| crystal | system | method | remark | total electron-impact ionization cross section at 50 eV [Å²] | total electron-impact ionization cross section at 70 eV [Å²] | total electron-impact ionization cross section at 100 eV [Å²] | total electron-impact ionization cross section at 200 eV [Å²] | total electron-impact ionization cross section at 500 eV [Å²] | total electron-impact ionization cross section at 1000 eV [Å²] |
|---|---|---|---|---|---|---|---|---|---|
| gaseous InMe(dmp) | name: (3-dimethylaminopropyl)(methyl)indium | binary-encounter-Bethe (BEB) theory on Hartree-Fock orbitals with an ωB97M-V threshold | not checked against measurements | 21.4 | 22.7 | 22.1 | 17.6 | 10.5 | 6.39 |